First-principles data

With rev-vdW-DF2, we obtain for the intermediate state of parallel-stacked bilayer InSe midway between the AbbA BccB and AbbA CaaC configurations (4 GPa out-of-plane compression, bottom-to-top site notation, anions capitalized) (remark: not checked against measurements; sensitive to the choice of valence shells) an energy (enthalpy) relative to AbbA BccB stacking of 67.46 meV per unit cell and a distance from the top atomic plane of the lower layer to the bottom atomic plane of the upper layer of 2.680 angstrom.